Relaxed structures from a DFT study of Ru on Mg's site in Mg3CdTe4 (P-43m)

They can include metastable forms and reference structures, such as a clean host or a free molecule. Learned potentials proposed many of the starting structures, and made any amorphous part.

A periodic cell (Cd6Mg17RuTe24, atomic moments summing to 1.6 μB), relaxed in r2SCAN+rVV10:
48
Lattice="6.4584 -6.4584 6.4584 6.4584 -6.4584 -6.4584 6.4584 12.9167 0" pbc="T T T"
Cd 6.463 -6.41 -6.358
Te 11.334 -1.634 -4.806
Te 8.089 1.66 -4.816
Te 11.29 4.788 -4.814
Te 8.075 -4.82 -4.622
Mg 9.744 0.049 -3.275
Mg 9.64 6.405 -3.274
Mg 9.761 -6.534 -3.201
Ru 6.459 -3.233 -3.227
Mg 12.976 3.223 -3.235
Te 4.842 -4.804 -1.823
Te 8.075 -1.654 -1.827
Te 14.572 -1.631 -1.655
Te 11.296 -11.26 -1.585
Te 8.153 -8.134 -1.592
Te 11.337 -4.885 -1.608
Te 11.312 1.649 -1.636
Te 4.77 1.671 -1.589
Te 8.076 4.797 -1.643
Cd 6.442 -6.428 -0.112
Mg 3.261 -3.216 -0.101
Mg 9.656 -3.248 -0.105
Cd 6.484 -0.035 -0.108
Mg 16.15 -3.236 -0.015
Cd 12.911 -0.022 -0.01
Mg 9.693 3.224 -0.001
Cd 6.477 6.465 -0.013
Mg 9.728 -9.698 0.115
Cd 12.915 -6.523 0.105
Mg 3.192 3.232 0.114
Te 8.06 -4.804 1.572
Te 4.857 -1.656 1.569
Te 11.233 -1.662 1.582
Te 8.102 1.58 1.595
Te 11.279 4.877 1.59
Te 8.144 8.109 1.584
Te 14.503 1.628 1.654
Te 11.3 -8.106 1.845
Mg 6.457 -3.23 3.226
Mg 12.863 -3.231 3.222
Mg 9.674 -0.041 3.233
Mg 6.495 3.181 3.229
Mg 12.881 3.271 3.225
Mg 9.708 6.493 3.234
Mg 9.616 -6.384 3.263
Te 8.042 -8.043 4.847
Te 11.275 1.619 4.806
Te 8.083 -1.663 4.87

A periodic cell (Cd6Mg17RuTe24, atomic moments summing to 3.3 μB), relaxed in r2SCAN+rVV10:
48
Lattice="6.4584 -6.4584 6.4584 6.4584 -6.4584 -6.4584 6.4584 12.9167 0" pbc="T T T"
Te 8.043 -4.794 -4.797
Te 11.298 -1.641 -4.821
Te 8.087 1.633 -4.817
Te 11.293 4.823 -4.812
Mg 9.678 -6.452 -3.226
Ru 6.458 -3.229 -3.231
Mg 9.682 -0.017 -3.241
Mg 12.928 3.215 -3.231
Mg 9.7 6.47 -3.235
Te 4.879 -4.793 -1.66
Te 8.044 -1.667 -1.663
Te 8.103 -8.104 -1.629
Te 11.289 -4.831 -1.639
Te 14.567 -1.644 -1.635
Te 4.814 1.637 -1.624
Te 11.281 1.615 -1.641
Te 8.104 4.829 -1.643
Cd 12.916 -6.468 0.002
Mg 3.238 -3.219 -0.017
Mg 9.682 -3.243 -0.015
Mg 16.153 -3.234 0.015
Cd 0.005 0.003 0.003
Cd 6.46 -0.009 -0.011
Cd 12.925 -0.01 -0.006
Mg 3.223 3.236 0.013
Mg 9.692 3.223 -0.009
Mg 16.154 3.218 0.013
Cd 6.465 6.454 -0.006
Cd 12.916 6.456 -0.014
Te 8.1 -4.837 1.63
Te 4.817 -1.628 1.635
Te 11.275 -1.639 1.62
Te 8.101 1.623 1.622
Te 14.545 1.632 1.638
Te 11.279 4.825 1.623
Te 8.107 8.091 1.617
Te 11.331 -8.124 1.66
Mg 9.696 -6.468 3.233
Mg 6.461 -3.232 3.223
Mg 12.908 -3.226 3.231
Mg 9.691 -0.006 3.225
Mg 6.476 3.217 3.228
Mg 12.904 3.23 3.226
Mg 9.692 6.458 3.225
Te 4.826 -4.825 4.822
Te 8.095 -1.637 4.82
Te 11.279 1.63 4.826
Te 14.544 4.823 4.818

A periodic cell (Cd6Mg17RuTe24, charge +2), relaxed in r2SCAN+rVV10 with forces of up to 0.13 eV/Å left:
48
Lattice="6.4584 -6.4584 6.4584 6.4584 -6.4584 -6.4584 6.4584 12.9167 0" pbc="T T T"
Te 11.328 -1.654 -4.808
Te 8.066 1.656 -4.777
Te 11.291 4.804 -4.778
Te 7.922 -4.701 -4.691
Mg 9.71 -0.004 -3.31
Mg 9.656 6.468 -3.306
Ru 6.44 -3.218 -3.21
Mg 12.934 3.164 -3.231
Mg 9.669 -6.468 -3.144
Te 4.964 -4.703 -1.736
Te 7.935 -1.745 -1.742
Te 11.262 1.586 -1.652
Te 8.112 4.866 -1.656
Te 11.265 -11.266 -1.648
Te 11.3 -4.861 -1.609
Te 14.568 -1.653 -1.634
Te 4.786 1.682 -1.609
Te 14.562 4.782 -1.607
Mg 9.681 3.222 -0.054
Cd 6.518 -6.509 0.026
Cd 13.022 -6.436 -0.009
Mg 9.695 -3.301 0.008
Mg 16.143 -3.234 0.018
Mg 3.197 -3.148 0.007
Cd 6.37 0.042 0.022
Cd 12.919 -0.025 -0.025
Cd 19.249 -0.012 -0.003
Mg 16.13 3.148 0.03
Mg 3.22 3.319 0.028
Cd 6.458 6.472 -0.026
Te 8.096 -4.848 1.642
Te 11.235 -1.632 1.588
Te 8.109 1.598 1.578
Te 11.245 4.852 1.582
Te 8.124 8.09 1.586
Te 4.785 -1.601 1.652
Te 14.49 1.657 1.656
Te 11.417 -8.195 1.763
Mg 6.445 -3.224 3.221
Mg 12.883 -3.164 3.231
Mg 9.699 0.01 3.217
Mg 6.505 3.185 3.229
Mg 12.853 3.273 3.235
Mg 9.665 6.452 3.22
Mg 9.673 -6.434 3.309
Te 8.05 -8.046 4.85
Te 8.089 -1.641 4.805
Te 11.263 1.642 4.83

A periodic cell (Cd6Mg17RuTe24, charge +2, atomic moments summing to 1.6 μB), relaxed in r2SCAN+rVV10 with forces of up to 0.10 eV/Å left:
48
Lattice="6.4584 -6.4584 6.4584 6.4584 -6.4584 -6.4584 6.4584 12.9167 0" pbc="T T T"
Te 8.088 1.631 -4.757
Te 11.273 4.835 -4.759
Te 8.067 -4.73 -4.668
Ru 6.445 -3.237 -3.286
Mg 9.762 -0.014 -3.31
Mg 9.601 6.476 -3.305
Mg 9.785 -6.516 -3.169
Mg 12.917 3.188 -3.223
Te 4.891 -4.621 -1.761
Te 7.986 -1.82 -1.78
Te 11.257 -11.234 -1.602
Te 8.097 -8.086 -1.643
Te 11.371 -4.91 -1.593
Te 14.577 -1.651 -1.628
Te 4.799 1.636 -1.649
Te 11.266 1.594 -1.635
Te 8.096 4.863 -1.638
Cd 6.47 -6.435 -0.061
Cd 6.42 -0.018 -0.062
Mg 9.766 -3.321 -0.011
Mg 16.142 -3.232 0.036
Cd 12.916 -0.032 -0.02
Mg 9.679 3.228 -0.033
Mg 16.061 3.184 0.025
Mg 3.302 3.283 0.016
Cd 6.451 6.485 -0.018
Mg 9.578 9.789 0
Cd 13.008 -6.514 0.084
Cd 19.266 0.056 0.076
Te 8.062 -4.801 1.588
Te 4.831 -1.649 1.59
Te 11.244 -1.639 1.605
Te 8.111 1.556 1.557
Te 11.247 4.902 1.558
Te 8.108 8.101 1.611
Te 14.452 1.675 1.658
Te 4.911 4.781 1.661
Te 11.294 -8.173 1.812
Mg 6.447 -3.226 3.238
Mg 12.897 -3.181 3.23
Mg 9.68 -0.012 3.24
Mg 6.546 3.155 3.234
Mg 12.812 3.298 3.229
Mg 9.678 6.473 3.241
Mg 9.563 -6.392 3.296
Te 11.247 1.644 4.831
Te 8.096 -1.676 4.855
Te 14.438 4.908 4.862

A periodic cell (Cd6Mg17RuTe24, charge +4, atomic moments summing to 1.5 μB), relaxed in r2SCAN+rVV10 with forces of up to 0.17 eV/Å left:
48
Lattice="6.4584 -6.4584 6.4584 6.4584 -6.4584 -6.4584 6.4584 12.9167 0" pbc="T T T"
Te 11.325 -1.687 -4.784
Te 7.88 -4.697 -4.674
Te 8.062 1.65 -4.737
Te 11.319 4.802 -4.737
Mg 9.779 0.035 -3.322
Mg 9.606 6.421 -3.323
Ru 6.457 -3.225 -3.207
Mg 12.958 3.129 -3.226
Mg 9.751 -6.526 -3.136
Te 11.312 -4.832 -1.652
Te 5.014 -4.701 -1.744
Te 7.907 -1.751 -1.747
Te 14.598 -1.649 -1.608
Te 11.291 1.587 -1.634
Te 4.796 1.672 -1.632
Te 14.58 4.783 -1.637
Te 8.095 4.865 -1.64
Cd 13.1 -6.338 -0.097
Mg 9.688 3.225 -0.081
Mg 9.775 -3.3 0.029
Mg 16.154 -3.236 0.037
Cd 12.953 -0.018 -0.022
Mg 16.112 3.114 -0.03
Mg 3.272 3.344 -0.023
Cd 6.438 6.457 -0.022
Mg 9.6 9.757 0.027
Cd 6.337 0.117 0.087
Cd 13.044 6.327 0.088
Te 8.12 -4.83 1.605
Te 4.802 -1.64 1.61
Te 11.255 -1.598 1.591
Te 8.151 1.6 1.575
Te 11.226 4.853 1.573
Te 8.121 8.055 1.588
Te 14.521 1.684 1.668
Te 11.487 -8.217 1.776
Mg 6.463 -3.237 3.194
Mg 12.877 -3.137 3.232
Mg 9.703 0.008 3.232
Mg 6.567 3.202 3.22
Mg 12.804 3.24 3.212
Mg 9.672 6.446 3.229
Mg 9.629 -6.401 3.325
Te 4.846 -4.808 4.806
Te 8.077 -1.66 4.804
Te 14.518 4.818 4.797
Te 11.251 1.633 4.852
Cd 12.744 6.324 6.359

A periodic cell (Cd6Mg17RuTe24, charge -2, atomic moments summing to 1.6 μB), relaxed in r2SCAN+rVV10:
48
Lattice="6.4584 -6.4584 6.4584 6.4584 -6.4584 -6.4584 6.4584 12.9167 0" pbc="T T T"
Te 11.317 4.822 -4.868
Te 11.264 -1.623 -4.838
Te 7.96 -4.651 -4.656
Mg 9.628 -6.393 -3.322
Mg 12.889 -3.223 -3.231
Mg 9.695 0.059 -3.232
Mg 12.966 3.28 -3.235
Mg 9.689 6.395 -3.233
Ru 6.463 -3.231 -2.955
Te 11.267 -4.83 -1.663
Te 8.132 -1.59 -1.711
Te 14.559 -1.628 -1.652
Te 11.255 8.044 -1.712
Te 8.156 -8.088 -1.624
Te 4.763 1.62 -1.622
Te 11.326 1.681 -1.637
Te 8.061 4.766 -1.641
Mg 3.287 -3.258 -0.078
Mg 9.634 -3.209 -0.078
Cd 6.5 -0.042 -0.08
Cd 12.879 6.49 -0.079
Mg 16.15 -3.234 0
Cd 12.915 -0.001 0.005
Mg 9.691 3.224 0.017
Cd 6.469 6.444 0.002
Mg 9.784 -9.642 0.055
Cd 12.759 -6.56 0.066
Cd 0.163 0.094 0.066
Mg 3.136 3.179 0.054
Te 8.1 -4.837 1.604
Te 14.523 -4.83 1.591
Te 11.27 -1.652 1.619
Te 4.819 -1.625 1.601
Te 8.077 1.641 1.639
Te 14.572 1.617 1.622
Te 11.299 4.813 1.642
Te 8.109 8.1 1.615
Te 11.419 -8.27 1.803
Mg 9.746 -6.531 3.138
Mg 12.873 -3.292 3.225
Mg 6.46 -3.23 3.2
Mg 9.665 -0.024 3.22
Mg 12.947 3.216 3.227
Mg 9.715 6.478 3.223
Te 8.108 -8.096 4.798
Te 4.85 -4.832 4.827
Te 8.073 -1.63 4.825
Te 11.284 1.618 4.808

A periodic cell (Cd6Mg17RuTe24, charge -4, atomic moments summing to 1.6 μB), relaxed in r2SCAN+rVV10 with forces of up to 0.11 eV/Å left:
48
Lattice="6.4584 -6.4584 6.4584 6.4584 -6.4584 -6.4584 6.4584 12.9167 0" pbc="T T T"
Te 8.031 -4.756 -4.771
Te 11.255 -1.615 -4.78
Te 11.323 4.839 -4.832
Mg 9.693 -6.434 -3.31
Ru 6.289 -3.574 -3.182
Mg 12.973 3.285 -3.175
Mg 9.768 6.548 -3.239
Mg 12.858 -3.235 -3.138
Mg 9.517 -0.015 -3.081
Mg 6.554 3.027 -3.083
Te 7.911 -1.909 -1.825
Te 4.632 1.583 -1.668
Te 11.388 1.611 -1.661
Te 8.092 4.931 -1.703
Te 8.109 -8.021 -1.583
Te 11.179 -4.788 -1.575
Te 14.549 -1.605 -1.596
Te 11.145 8.113 -1.496
Cd 7.497 0.897 -1.1
Mg 9.357 2.909 -0.2
Mg 9.75 -9.629 0.016
Cd 12.727 -6.566 0.023
Mg 16.159 -3.234 -0.003
Mg 9.533 -3.131 -0.024
Cd 0.149 0.044 -0.009
Mg 3.197 3.183 0.032
Cd 12.772 6.457 0.042
Mg 3.269 -3.108 0.129
Cd 12.874 -0.032 0.077
Cd 6.492 6.428 0.068
Te 14.544 -4.866 1.503
Te 11.131 4.654 1.547
Te 8.022 -4.845 1.646
Te 4.919 -1.47 1.565
Te 14.559 1.648 1.606
Te 11.291 -1.709 1.706
Te 8.109 8.113 1.689
Te 11.379 -8.288 1.778
Te 8.034 1.579 1.889
Mg 9.689 -6.548 3.123
Mg 6.358 -3.168 3.169
Mg 12.865 3.211 3.178
Mg 9.718 6.403 3.199
Mg 9.677 -0.057 3.315
Te 14.532 4.748 4.769
Te 11.275 8.057 4.812
Te 8.041 -1.684 4.861
Te 11.324 1.607 4.859

A periodic cell (Cd6Mg17RuTe24, charge -3, atomic moments summing to 0.9 μB), relaxed in r2SCAN+rVV10 with forces of up to 0.13 eV/Å left:
48
Lattice="6.4584 -6.4584 6.4584 6.4584 -6.4584 -6.4584 6.4584 12.9167 0" pbc="T T T"
Te 8.032 -4.737 -4.771
Te 11.239 -1.619 -4.812
Te 11.318 4.837 -4.835
Mg 9.65 -6.421 -3.333
Ru 6.532 -3.362 -3.174
Mg 12.875 -3.188 -3.196
Mg 9.607 0 -3.17
Mg 12.939 3.281 -3.194
Mg 9.744 6.457 -3.174
Te 7.964 -1.699 -1.793
Te 11.227 -4.788 -1.666
Te 4.847 -4.739 -1.741
Te 8.153 -8.085 -1.615
Te 14.556 -1.614 -1.612
Te 4.797 1.611 -1.647
Te 11.275 1.672 -1.621
Te 8.062 4.793 -1.64
Mg 9.559 -3.159 -0.105
Cd 6.606 -0.012 -0.063
Cd 12.835 6.527 -0.13
Mg 3.296 -3.276 -0.03
Mg 16.154 -3.226 0.038
Cd 0.205 -0.005 0.01
Cd 12.892 0.014 0.025
Mg 3.177 3.173 0.009
Mg 9.683 3.256 0.04
Cd 6.461 6.438 0.034
Mg 9.797 -9.632 0.067
Cd 12.703 -6.541 0.06
Te 8.083 -4.835 1.594
Te 14.522 -4.838 1.595
Te 4.85 -1.623 1.597
Te 11.238 -1.645 1.622
Te 14.583 1.606 1.623
Te 8.112 1.714 1.723
Te 11.306 4.834 1.652
Te 8.085 8.096 1.665
Te 11.435 -8.284 1.814
Mg 9.762 -6.518 3.106
Mg 12.878 -3.281 3.215
Mg 6.458 -3.234 3.201
Mg 12.946 3.198 3.207
Mg 9.66 -0.014 3.257
Mg 9.721 6.483 3.256
Te 8.164 -8.166 4.737
Te 8.058 -1.624 4.841
Te 11.29 1.631 4.832
Te 4.867 -4.841 4.851

A periodic cell (Cd6Mg17RuTe24, charge -1, atomic moments summing to 2.4 μB), relaxed in r2SCAN+rVV10:
48
Lattice="6.4584 -6.4584 6.4584 6.4584 -6.4584 -6.4584 6.4584 12.9167 0" pbc="T T T"
Te 8.056 -4.777 -4.775
Te 11.285 -1.628 -4.829
Te 8.082 1.63 -4.833
Te 11.299 4.824 -4.833
Mg 9.657 -6.441 -3.252
Ru 6.46 -3.233 -3.229
Mg 12.908 -3.234 -3.231
Mg 9.654 -0.022 -3.218
Mg 6.448 3.214 -3.226
Mg 12.928 3.233 -3.229
Mg 9.729 6.475 -3.216
Te 4.869 -4.782 -1.684
Te 8.054 -1.682 -1.687
Te 8.102 -8.101 -1.624
Te 11.272 -4.822 -1.638
Te 1.646 -1.643 -1.64
Te 14.557 -1.639 -1.639
Te 4.817 1.633 -1.619
Te 11.28 1.626 -1.641
Te 8.104 4.82 -1.647
Mg 9.721 -9.671 0.023
Cd 12.856 -6.492 0.021
Cd 6.427 -6.427 -0.043
Mg 3.275 -3.243 -0.029
Mg 9.644 -3.223 -0.026
Mg 16.15 -3.232 0.011
Cd 0.069 0.028 0.022
Cd 6.493 -0.045 -0.04
Cd 12.914 -0.007 0.003
Mg 3.2 3.209 0.023
Mg 9.689 3.224 0.003
Cd 6.474 6.453 -0.001
Te 8.091 -4.84 1.637
Te 4.824 -1.628 1.637
Te 11.272 -1.646 1.629
Te 8.088 1.631 1.631
Te 14.556 1.622 1.631
Te 11.287 4.82 1.63
Te 8.108 8.096 1.626
Te 11.326 -8.144 1.681
Mg 9.721 -6.482 3.206
Mg 6.46 -3.231 3.226
Mg 9.68 -0.008 3.227
Mg 12.927 3.228 3.225
Mg 9.702 6.464 3.229
Te 4.835 -4.832 4.832
Te 8.089 -1.629 4.827
Te 11.285 1.629 4.822

A periodic cell (Cd6Mg17RuTe24, charge +1, atomic moments summing to 0.8 μB), relaxed in r2SCAN+rVV10:
48
Lattice="6.4584 -6.4584 6.4584 6.4584 -6.4584 -6.4584 6.4584 12.9167 0" pbc="T T T"
Cd 6.416 -6.412 -6.373
Te 8.094 1.643 -4.784
Te 11.288 4.815 -4.784
Te 8.118 -4.8 -4.659
Ru 6.459 -3.238 -3.365
Mg 9.699 -0.044 -3.287
Mg 9.685 6.499 -3.285
Mg 9.77 -6.534 -3.154
Mg 12.935 3.18 -3.233
Te 4.945 -4.643 -1.791
Te 7.966 -1.815 -1.801
Te 11.262 1.586 -1.655
Te 8.123 4.864 -1.659
Te 11.281 -11.259 -1.591
Te 11.353 -4.893 -1.591
Te 14.577 -1.652 -1.646
Te 4.815 1.662 -1.616
Te 14.566 4.79 -1.616
Cd 6.475 -6.42 -0.079
Cd 6.445 -0.047 -0.076
Mg 9.691 -3.304 -0.044
Mg 3.222 -3.159 -0.036
Mg 16.152 -3.234 0.013
Cd 12.91 -0.035 -0.024
Mg 9.69 3.224 -0.033
Cd 6.477 6.479 -0.024
Cd 12.968 -6.514 0.09
Mg 16.123 3.195 0.061
Mg 3.262 3.261 0.055
Te 8.07 -4.818 1.612
Te 11.233 -1.657 1.588
Te 4.85 -1.646 1.616
Te 8.108 1.565 1.563
Te 11.27 4.889 1.56
Te 8.141 8.104 1.592
Te 14.481 1.643 1.65
Te 4.9 4.807 1.652
Te 11.268 -8.12 1.813
Mg 6.46 -3.234 3.248
Mg 12.902 -3.185 3.224
Mg 9.682 -0.022 3.23
Mg 6.519 3.161 3.224
Mg 12.857 3.286 3.219
Mg 9.699 6.473 3.233
Mg 9.606 -6.386 3.308
Te 11.267 1.637 4.814
Te 8.099 -1.663 4.864
Te 14.482 4.88 4.862

A periodic cell (Cd6Mg17RuTe24, charge +1, atomic moments summing to 2.4 μB), relaxed in r2SCAN+rVV10:
48
Lattice="6.4584 -6.4584 6.4584 6.4584 -6.4584 -6.4584 6.4584 12.9167 0" pbc="T T T"
Cd 12.873 6.474 -6.377
Te 11.347 -1.642 -4.793
Te 8.091 1.671 -4.791
Te 11.29 4.781 -4.792
Te 8.057 -4.816 -4.632
Mg 9.78 0.071 -3.294
Mg 9.602 6.382 -3.296
Mg 9.787 -6.556 -3.194
Ru 6.46 -3.231 -3.223
Mg 12.98 3.202 -3.231
Te 4.856 -4.806 -1.819
Te 8.059 -1.649 -1.821
Te 11.298 -11.255 -1.586
Te 8.165 -8.138 -1.603
Te 11.345 -4.895 -1.618
Te 14.578 -1.635 -1.649
Te 11.317 1.642 -1.625
Te 4.758 1.677 -1.599
Te 8.068 4.805 -1.631
Cd 6.469 -6.468 -0.092
Mg 9.691 -3.269 -0.098
Mg 3.227 -3.196 -0.092
Cd 6.452 0.005 -0.086
Mg 16.151 -3.235 -0.01
Cd 12.918 -0.034 -0.011
Mg 9.69 3.223 -0.009
Cd 6.47 6.476 -0.01
Cd 12.967 -6.485 0.087
Mg 16.163 3.188 0.105
Mg 3.217 3.267 0.104
Te 8.059 -4.799 1.554
Te 4.858 -1.663 1.558
Te 11.227 -1.661 1.577
Te 8.112 1.57 1.588
Te 11.268 4.882 1.582
Te 8.151 8.106 1.58
Te 14.491 1.634 1.664
Te 11.32 -8.103 1.836
Mg 6.46 -3.231 3.228
Mg 12.858 -3.21 3.226
Mg 9.68 -0.041 3.238
Mg 6.52 3.176 3.229
Mg 12.856 3.273 3.225
Mg 9.704 6.491 3.238
Mg 9.587 -6.363 3.272
Te 11.267 1.621 4.813
Te 14.491 4.881 4.838
Te 8.082 -1.666 4.871

A periodic cell (Cd6Mg17RuTe24, charge +3, atomic moments summing to 0.8 μB), relaxed in r2SCAN+rVV10 with forces of up to 0.17 eV/Å left:
48
Lattice="6.4584 -6.4584 6.4584 6.4584 -6.4584 -6.4584 6.4584 12.9167 0" pbc="T T T"
Te 11.314 -1.678 -4.797
Te 8.061 1.659 -4.77
Te 11.309 4.793 -4.768
Te 7.925 -4.694 -4.68
Mg 9.737 0.021 -3.326
Mg 9.636 6.433 -3.322
Ru 6.452 -3.227 -3.213
Mg 12.941 3.142 -3.229
Mg 9.696 -6.512 -3.147
Te 4.973 -4.695 -1.754
Te 7.941 -1.768 -1.754
Te 8.101 4.868 -1.651
Te 11.292 -4.86 -1.632
Te 14.578 -1.653 -1.629
Te 11.272 1.581 -1.642
Te 4.794 1.682 -1.62
Te 14.573 4.765 -1.62
Cd 13.065 -6.391 -0.055
Cd 19.231 -0.08 -0.052
Mg 9.68 3.223 -0.074
Mg 9.727 -3.312 0.023
Mg 3.179 -3.157 0.018
Mg 16.146 -3.235 0.019
Cd 12.933 -0.024 -0.024
Mg 16.134 3.122 -0.003
Mg 3.235 3.324 -0.002
Cd 6.444 6.466 -0.023
Cd 6.352 0.08 0.051
Cd 13.015 6.357 0.052
Te 8.101 -4.85 1.627
Te 4.8 -1.62 1.631
Te 11.242 -1.622 1.582
Te 8.132 1.596 1.576
Te 11.227 4.855 1.572
Te 8.121 8.077 1.582
Te 14.513 1.672 1.665
Te 11.436 -8.227 1.77
Mg 6.451 -3.235 3.209
Mg 12.881 -3.149 3.228
Mg 9.703 0.001 3.221
Mg 6.526 3.186 3.225
Mg 12.828 3.262 3.221
Mg 9.662 6.452 3.22
Mg 9.668 -6.415 3.31
Te 4.831 -4.823 4.803
Te 8.081 -1.652 4.799
Te 11.254 1.636 4.833
Te 14.526 4.844 4.818

A periodic cell (Cd6Mg17RuTe24, charge +3, atomic moments summing to 2.3 μB), relaxed in r2SCAN+rVV10 with forces of up to 0.17 eV/Å left:
48
Lattice="6.4584 -6.4584 6.4584 6.4584 -6.4584 -6.4584 6.4584 12.9167 0" pbc="T T T"
Te 11.34 -1.696 -4.788
Te 8.074 1.639 -4.747
Te 11.296 4.81 -4.741
Te 8.049 -4.781 -4.628
Ru 6.452 -3.237 -3.314
Mg 9.768 0.004 -3.322
Mg 9.604 6.449 -3.318
Mg 9.804 -6.569 -3.165
Mg 12.937 3.144 -3.223
Te 4.959 -4.644 -1.775
Te 7.935 -1.806 -1.786
Te 11.282 -11.249 -1.616
Te 11.343 -4.891 -1.626
Te 14.591 -1.652 -1.626
Te 11.273 1.58 -1.634
Te 4.797 1.662 -1.645
Te 14.576 4.792 -1.645
Te 8.093 4.868 -1.642
Mg 9.679 3.224 -0.062
Cd 6.536 -6.523 -0.001
Cd 13.055 -6.434 -0.002
Mg 9.77 -3.311 -0.012
Mg 16.149 -3.238 0.03
Cd 6.374 0.049 -0.001
Cd 12.944 -0.025 -0.023
Cd 19.231 -0.045 -0.004
Mg 16.102 3.163 0.011
Mg 3.276 3.288 0.01
Cd 6.433 6.465 -0.019
Mg 9.586 9.764 -0.003
Te 8.069 -4.794 1.574
Te 4.838 -1.674 1.577
Te 11.249 -1.622 1.582
Te 8.13 1.568 1.56
Te 11.232 4.881 1.555
Te 8.111 8.072 1.59
Te 14.491 1.687 1.664
Te 11.319 -8.136 1.849
Mg 6.455 -3.235 3.224
Mg 12.886 -3.153 3.224
Mg 9.688 -0.018 3.233
Mg 6.558 3.169 3.228
Mg 12.803 3.272 3.218
Mg 9.679 6.469 3.233
Mg 9.557 -6.352 3.308
Te 8.09 -1.68 4.841
Te 11.246 1.632 4.833
Te 14.473 4.872 4.828

A periodic cell (Cd12Mg35RuTe48, atomic moments summing to 3.2 μB), relaxed in r2SCAN+rVV10:
96
Lattice="6.4584 12.9167 6.4584 6.4584 6.4584 -12.9167 -6.4584 12.9167 -6.4584" pbc="T T T"
Te 1.565 21.042 -17.706
Mg 3.207 19.39 -16.147
Te 1.633 17.738 -14.551
Te 4.814 21.015 -14.558
Te 4.803 27.46 -14.554
Cd 6.451 6.463 -12.915
Mg 3.246 9.687 -12.899
Cd 0.001 12.917 -12.915
Mg -3.226 16.148 -12.916
Mg 3.231 16.145 -12.916
Cd 0.006 19.381 -12.918
Cd 6.452 19.381 -12.919
Mg 3.208 22.605 -12.934
Cd 6.454 25.835 -12.919
Te 4.893 11.248 -11.25
Te 1.647 14.54 -11.274
Te 8.095 14.553 -11.273
Te -1.629 17.741 -11.283
Te 4.822 17.742 -11.279
Te 1.635 21.014 -11.277
Te 8.092 21.014 -11.281
Te 4.813 24.194 -11.293
Te 8.093 27.465 -11.279
Mg 3.248 6.477 -9.686
Mg 0.001 9.689 -9.686
Ru 6.455 9.687 -9.687
Mg 3.25 12.898 -9.687
Mg 9.667 12.896 -9.686
Mg 0 16.14 -9.683
Mg 6.458 16.15 -9.685
Mg 3.228 19.377 -9.683
Mg 9.684 19.376 -9.687
Mg 6.456 22.608 -9.686
Mg 3.228 25.83 -9.687
Mg 6.458 29.061 -9.688
Te 4.89 8.127 -8.125
Te 1.639 11.281 -8.095
Te 8.02 11.25 -8.127
Te -1.648 14.553 -8.083
Te 4.82 14.555 -8.096
Te 1.63 17.742 -8.089
Te 8.093 17.743 -8.089
Te 4.822 21.012 -8.089
Te 1.635 24.198 -8.089
Te 8.103 24.193 -8.083
Te 4.822 27.467 -8.094
Cd 0.003 6.463 -6.461
Mg -3.232 9.687 -6.456
Mg 3.248 9.69 -6.474
Cd 0.003 12.917 -6.461
Cd 6.453 12.918 -6.459
Mg 3.23 16.149 -6.457
Mg 9.684 16.147 -6.453
Cd -0.006 19.375 -6.453
Cd 6.463 19.381 -6.454
Mg 3.227 22.604 -6.453
Mg -3.25 16.145 -6.442
Te 1.646 8.1 -4.832
Te -1.646 11.296 -4.824
Te 4.823 11.28 -4.821
Te 1.636 14.553 -4.823
Te 8.092 14.55 -4.821
Te -1.642 17.736 -4.821
Te 4.826 17.746 -4.822
Te 11.28 17.74 -4.819
Te 1.632 21.009 -4.818
Te 8.098 21.015 -4.817
Te 4.824 24.199 -4.821
Mg -3.228 6.455 -3.228
Mg 3.231 6.456 -3.23
Mg -0.001 9.693 -3.236
Mg 6.457 9.688 -3.225
Mg 3.229 12.916 -3.229
Mg -0.003 16.145 -3.231
Mg 6.464 16.153 -3.228
Mg 3.228 19.374 -3.227
Mg -0.008 22.599 -3.225
Mg 3.225 25.831 -3.227
Te 1.634 4.822 -1.637
Te -1.633 8.094 -1.639
Te 4.819 8.094 -1.634
Te 1.633 11.283 -1.633
Te 4.826 14.556 -1.639
Te 1.631 17.739 -1.636
Te 8.106 17.753 -1.637
Te 4.821 21.014 -1.637
Te 1.63 24.195 -1.632
Cd 0.005 6.46 0.002
Mg 3.227 9.688 0.004
Cd 6.458 12.919 0
Mg 3.229 16.147 -0.001
Te 4.824 11.284 1.636
Te 8.095 14.554 1.634
Te 4.825 17.743 1.63
Mg 6.457 16.146 3.226
Te 4.818 14.557 4.819
